Computed values

- Si (001) (2×1 phase, H-capped elsewhere), band of the rock of CH3 bonded to Si (mixed with the wag of SiH2 bonded to C and Ge; the higher in wavenumber of 2 such; 2 modes per cell) at the reacting site after the step SiH3CH3(g) → SiH2CH3* + H* (at the two atoms of one dimer (bare Ge and bare Ge)), cell area 2.4 nm²: PBEsol (remark: not checked against measurements; the product may have lower forms; rough, from few k-points) infrared intensity (per cell, summed over both in-plane directions) 230 km/mol
- α-cristobalite SiO2(101) with 4.9 single silanols per nm², band of the antisymmetric deformation of CH3 bonded to C (mixed with the antisymmetric deformation of CH3 bonded to O; 2 modes per cell) at the reacting site after the step O-H* + Si(nPr)(OMe)3 → O-Si(nPr)(OMe)2* + MeOH, 1.6 nm² cell: PBEsol (remark: not checked against measurements; the product may have lower forms; rough, from few k-points) infrared intensity (per cell, summed over both in-plane directions) 16 km/mol